| crystal | system | theory | remark | result |
|---|---|---|---|---|
| hydroxylated α-cristobalite SiO2(101) (single silanols, 4.9 OH/nm²) | surface O atom (bonded to H and Si, and to B of the adsorbate; donating an H bond to O; 0.1 Å below the adsorbate-free surface's top heavy atom) beside intact adsorbed BI3, θ = 0.61 nm⁻² | PBEsol ΔSCF on r2SCAN+rVV10 geometries | its lab check passed, but had no case like this | O 1s binding energy (referenced to the vacuum level of the adsorbate-free surface, calibrated to one measured line) 540.17 eV; ΔEB(O 1s) relative to the substrate line 2.23 eV |
| hydroxylated anatase TiO2(001) slab with 4.7 terminally bound OH per nm² of surface | surface O atom (bonded to H and Ti, and to Hf of the adsorbate; 0.5 Å above the adsorbate-free surface's top heavy atom) beside intact adsorbed HfCl4, θ = 0.78 nm⁻² | PBEsol ΔSCF on r2SCAN+rVV10 geometries | its lab check passed, but had no case like this; the real surface's full reconstruction is left out | O 1s binding energy (referenced to the vacuum level of the adsorbate-free surface, calibrated to one measured line) 537.57 eV; ΔEB(O 1s) relative to the substrate line 1.89 eV |
| bare Cu(111) | O atom (bonded to C; one of 2 alike) of intact adsorbed RuCpEt(CO)2, coverage 1.14 per nm² | PBEsol ΔSCF on r2SCAN+rVV10 geometries | its lab check passed, but had no case like this | O 1s core-level binding energy relative to EF (calibrated against one experimental peak) 531.75 eV |
| hydroxylated monoclinic ZrO2(-111), with 4.5 bridging OH per nm² | surface O atom (bonded to 2 Zr; 0.4 Å below the adsorbate-free surface's top heavy atom) beside the adsorbed product of the step O-H* + (O)2Zr(C5H5)(NMe2)* → (O)3Zr(C5H5)* + HNMe2 (earlier: ZrCp(NMe2)3 binds at O-H and loses NMe2 as HNMe2, then the grafted group loses NMe2 as HNMe2 to another O-H), coverage 0.75 per nm² | r2SCAN ΔSCF on r2SCAN+rVV10 geometries | its lab check passed, but had no case like this; the product may have lower forms | O 1s binding energy (referenced to the vacuum level of the adsorbate-free surface, calibrated to one measured line) 533.65 eV; ΔEB(O 1s) relative to the substrate line -1.01 eV; initial-state component of the O 1s binding energy shift with respect to the substrate line -0.93 eV; O 1s final-state shift vs. the substrate line -0.08 eV |
| Cu2O(111) (clean surface) | surface O atom (bonded to 3 Cu, and to Ga of the adsorbate; 0.4 Å below the adsorbate-free surface's top heavy atom) beside reacted GaEt3 (split into C4H10Ga (on O) and C2H5CuO (with CuO from the slab, with no bond to the surface)), θ = 0.81 nm⁻² | PBEsol ΔSCF on r2SCAN+rVV10 geometries | its lab check passed, but had no case like this; another termination may be more stable; the surface is metastable, as it has a lower form; includes a rearrangement of the slab; other products may be lower | O 1s binding energy (referenced to the vacuum level of the adsorbate-free surface, calibrated to one measured line) 536.14 eV; ΔEB(O 1s) relative to the substrate line 0.13 eV |
| fluorinated monoclinic HfO2(-111), with 18.3 F per nm² | surface O atom (bonded to 2 Hf; 3.5 Å below the adsorbate-free surface's top heavy atom) beside intact adsorbed AlMe2(OiPr), coverage 0.76 per nm² | r2SCAN ΔSCF on r2SCAN+rVV10 geometries | its lab check passed, but had no case like this; the surface is metastable, as it has a lower form; a bond of the surface opens | O 1s binding energy (referenced to the vacuum level of the adsorbate-free surface, calibrated to one measured line) 536.83 eV; ΔEB(O 1s) relative to the substrate line -1.01 eV; initial-state component of the O 1s binding energy shift with respect to the substrate line -0.89 eV; O 1s final-state shift vs. the substrate line -0.12 eV |
| MgO(100) (clean surface) | surface O atom (bonded to 4 Mg, and to Si of the adsorbate; 0.7 Å above the adsorbate-free surface's top heavy atom) beside the adsorbed product of the step Si2Cl6 → SiCl3* + SiCl3* (SiCl3 = trichlorosilyl), θ = 0.71 nm⁻² | HSE06 ΔSCF on r2SCAN+rVV10 geometries | its lab check passed, but had no case like this; the product may have lower forms | O 1s binding energy (referenced to the vacuum level of the adsorbate-free surface, calibrated to one measured line) 536.36 eV; ΔEB(O 1s) relative to the substrate line 2.66 eV |
| (0001) face of wurtzite-structure ZnO after hydroxylation, carrying 5.6 OH bridges per nm² | surface O atom (bonded to H and Zn, and to Si of the adsorbate; donating an H bond to O; 0.5 Å above the adsorbate-free surface's top heavy atom) beside reacted SiH2I2 (split into SiH2 (on O) and 2 × I (on Zn)), θ = 0.92 nm⁻² | r2SCAN ΔSCF on r2SCAN+rVV10 geometries | its lab check passed, but had no case like this; the slab has an unscreened polarization field; the slab's own field lowers the top's lines by roughly 0.2 eV against the substrate's; other products may be lower | O 1s binding energy (referenced to the vacuum level of the adsorbate-free surface, calibrated to one measured line) 535.57 eV; ΔEB(O 1s) relative to the substrate line 2.29 eV; initial-state component of the O 1s binding energy shift with respect to the substrate line 0.96 eV |
| a-Al2O3 (7.2 OH/nm²) | surface O atom (bonded to H and 2 Al, and to Hf of the adsorbate; donating an H bond to O; 1.4 Å below the adsorbate-free surface's top heavy atom) beside intact adsorbed Hf(OEt)4, θ = 0.45 nm⁻² | HSE06 ΔSCF on r2SCAN+rVV10 geometries | its lab check passed, but had no case like this; one small patch, and a learned potential made the glass; the surface is metastable, as it has a lower form; a bond of the surface opens | O 1s binding energy (referenced to the vacuum level of the adsorbate-free surface, calibrated to one measured line) 537.03 eV; ΔEB(O 1s) relative to the substrate line 1.04 eV |
| (2×2)-O/Ru(0001) (0.25 ML, hcp hollow) | surface O atom (bonded to 3 Ru, and to Ga of the adsorbate; 0.1 Å above the adsorbate-free surface's top heavy atom) beside intact adsorbed GaCl3, θ = 0.99 nm⁻² | PBEsol ΔSCF on r2SCAN+rVV10 geometries | its lab check passed, but had no case like this; at best metastable, as a reacted form is lower | O 1s core-level binding energy relative to EF (calibrated against one experimental peak) 531.06 eV |
| bare Ti(0001) | O atom (in O2Ru; bonded to Ru, and to 3 Ti of the surface; one of 2 alike) of reacted RuO4 (split into ORu (on Ti) and 3 × O (on Ti)), coverage 0.84 per nm² | RPBE ΔSCF on r2SCAN+rVV10 geometries | its lab check passed, but had no case like this; other products may be lower | O 1s core-level binding energy relative to EF (calibrated against one experimental peak) 530.77 eV |
| bare β-Ga2O3(010) | O atom (bonded to H and C, and to Ga of the surface; donating an H bond to O) of intact adsorbed MeOH, coverage 0.73 per nm² | r2SCAN ΔSCF on r2SCAN+rVV10 geometries | its lab check passed, but had no case like this; the surface is metastable, as it has a lower form | O 1s binding energy (referenced to the vacuum level of the adsorbate-free surface, calibrated to one measured line) 539.00 eV; ΔEB(O 1s) relative to the substrate line 2.66 eV; initial-state component of the O 1s binding energy shift with respect to the substrate line 1.62 eV; O 1s final-state shift vs. the substrate line 1.04 eV |
| adsorbate-free Ni(111) | O atom (in ClMoO2; bonded to Mo, and to Ni of the surface) of reacted MoO2Cl2 (split into ClMoO2 (on Ni) and Cl (on Ni)), θ = 1.20 nm⁻² | RPBE ΔSCF on r2SCAN+rVV10 geometries | its lab check passed, but had no case like this; other products may be lower | O 1s core-level binding energy relative to EF (calibrated against one experimental peak) 530.07 eV |
| (111) surface of TiN with a full oxygen overlayer where the next nitrogen layer would lie and hydrogen on every third oxygen atom | surface O atom (bonded to 3 Ti; 0.1 Å below the adsorbate-free surface's top heavy atom) beside reacted CF2 (turned into CHF2 (with H from the slab, on O)), θ = 1.08 nm⁻² | PBEsol ΔSCF on r2SCAN+rVV10 geometries | its lab check passed, but had no case like this; an idealized termination; other products may be lower | O 1s core-level binding energy relative to EF (calibrated against one experimental peak) 530.23 eV |
| OH-terminated bixbyite In2O3(111) with a bridging OH density of 3.4 nm⁻² | surface O atom (bonded to 3 In, and to Ga of the adsorbate; 0.4 Å below the adsorbate-free surface's top heavy atom) beside the adsorbed product of the step O-GaEt2* + H2O → O-GaEt(OH)* + C2H6 (earlier: GaEt3 binds at O-H and loses Et as C2H6), θ = 0.56 nm⁻² | PBEsol ΔSCF on r2SCAN+rVV10 geometries | its lab check passed, but had no case like this; the product may have lower forms | O 1s binding energy (referenced to the vacuum level of the adsorbate-free surface, calibrated to one measured line) 534.53 eV; ΔEB(O 1s) relative to the substrate line 0.47 eV |
| bare Co(0001) | O atom (bonded to 3 Co of the surface) of the adsorbed product of the step OH* → O* + H* (earlier: OH is adsorbed alone), coverage 1.19 per nm² | PBEsol ΔSCF on r2SCAN+rVV10 geometries | the product may have lower forms | O 1s core-level binding energy relative to EF (calibrated against one experimental peak) 529.66 eV |
| β-Si3N4(0001) slab terminated by 6.0 OH and 6.0 NH per square nanometer of surface | surface O atom (bonded to Si, and to Hf of the adsorbate; accepting an H bond from N; 0.1 Å above the adsorbate-free surface's top heavy atom) beside reacted Hf(NEtMe)4 (turned into C12H33HfN4 (with H from the slab, on O)), θ = 0.67 nm⁻² | PBEsol ΔSCF on r2SCAN+rVV10 geometries | its lab check passed, but had no case like this; the surface is metastable, as it has a lower form; other products may be lower | O 1s binding energy (referenced to the vacuum level of the adsorbate-free surface, calibrated to one measured line) 536.14 eV |
| amorphous InGaZnO4 with 6.9 OH per nm² | surface O atom (bonded to Ga, and to Zr of the adsorbate; 0.4 Å below the adsorbate-free surface's top heavy atom) beside the adsorbed product of the step O-H* + O-Zr(NEtMe)3* → (O)2Zr(NEtMe)2* + HNEtMe (earlier: Zr(NEtMe)4 binds at O-H and loses NEtMe as HNEtMe), coverage 0.86 per nm² | r2SCAN ΔSCF on r2SCAN+rVV10 geometries | its lab check passed, but had no case like this; one small patch, and a learned potential made the glass; the surface is metastable, as it has a lower form; the product may have lower forms | O 1s binding energy (referenced to the vacuum level of the adsorbate-free surface, calibrated to one measured line) 534.51 eV; ΔEB(O 1s) relative to the substrate line -0.04 eV; initial-state component of the O 1s binding energy shift with respect to the substrate line -0.39 eV; O 1s final-state shift vs. the substrate line 0.35 eV |
| Ir(111) surface with a 1/4 ML (2×2) oxygen overlayer in fcc hollow sites | surface O atom (bonded to 3 Ir, and to Al of the adsorbate; 0.1 Å above the adsorbate-free surface's top heavy atom) beside intact adsorbed AlMeCl2, θ = 0.98 nm⁻² | r2SCAN ΔSCF on r2SCAN+rVV10 geometries | its lab check passed, but had no case like this; at best metastable, as a reacted form is lower | O 1s core-level binding energy relative to EF (calibrated against one experimental peak) 530.48 eV |